DFT results

[HSE06] tungsten ruthenium nitride (WRuN) (C2/m): computed electronic band gap = 0.00 eV
[HSE06] Mg2SnSiN4 (I-42m), at 15 GPa: computed electronic band gap = 3.23 eV
[HISS] BaMgAl3 (I-4m2), on the lattice of BaMgGa3: computed electronic band gap = 0.00 eV
[rev-vdW-DF2] ScSCl (P-6m2): computed electronic band gap = 1.36 eV
[SCAN] Au3Cu (Pm-3m), +2% biaxial strain in the (110) plane: computed electronic band gap = 0.00 eV; vs measured: unstrained Au3Cu (ordered L1_2, Pm-3m): band gap = 0 eV (metallic, no gap)
[HSE06] strontium magnesium sulfide (Sr5MgS6) (C2/m), under uniaxial strain of -2.4% in the [010] direction: computed electronic band gap = 3.42 eV
[evGW0@r2SCAN] zinc vanadium oxide (ZnVO3) (Cmcm): computed electronic band gap = 3.23 eV
[LMBJ] Mg2Hg2SSe3 (P3m1), -2% biaxial strain in the (10-10) plane: computed electronic band gap = 1.04 eV
[HISS] Mg-Ru-In compound MgRuIn (Pmmm): computed electronic band gap = 0.00 eV
[HSE06] PtZn2Ga (P4/mmm): computed electronic band gap = 0.00 eV
[PBEsol] Hf2RuTiO8 (Cmmm), on the lattice of Hf2ZrTiO8: computed electronic band gap = 0.00 eV
[LDA] Al2PAs (Pmc21): computed electronic band gap = 1.57 eV
[rMS-RPBEl] hafnium silicate (I-4m2): computed electronic band gap = 5.41 eV; vs measured: HfSiO4 (amorphous): band gap = 6.0 eV
[PBEsol] zinc-blende GaN (F-43m), at 12 GPa: computed electronic band gap = 2.09 eV; vs measured: GaN (zincblende, F-43m) at ambient pressure: band gap = 3.23 eV (298 K)
[LDA] tin phosphide (Sn3P4) (P-43m), lattice fixed to that of Ge3P4: computed electronic band gap = 0.00 eV
[PBEsol] Y-Cu-Ag-Zn compound YCu2Ag2Zn2 (Imm2): computed electronic band gap = 0.00 eV
[r2SCAN+D3(BJ)] cadmium zinc oxide (CdZn7O8) (P3m1): computed electronic band gap = 0.59 eV
[r2SCAN] Y2AgAuTe (P-6m2), at 3 GPa: computed electronic band gap = 0.00 eV
[HSE06] Cu2GaAlSe2S2 (P1): computed electronic band gap = 2.17 eV
[GW (G0W0@r2SCAN)] Cu3TaSe2Te2 (Cmm2): computed electronic band gap = 1.97 eV
[optB88-vdW] Pd3Ag (Cmmm): computed electronic band gap = 0.00 eV
[rVV10] TiSn3S3Se5 (P3m1), under uniaxial strain of -0.8% in the [1-100] direction (remark: doubtful: the cells may differ in a second way, such as a distortion that only some of them made, so their differences needn't come from the stated change): computed electronic band gap = 0.23 eV
[HSE06] BaMgSi3 (I-4m2): computed electronic band gap = 0.00 eV
[RS-DDH] GeSiC2 (P-4m2), under biaxial strain of +2% in the (001) plane: computed electronic band gap = 2.50 eV